{"formula": "gaseous RuI(CO)2", "case": "name: dicarbonyliodoruthenium", "xc": "ωB97M-V//ωB97X-D3(BJ)", "remark": "not checked against measurements", "vertical IE [eV]": 8.76, "adiabatic ionisation energy [eV]": 8.34}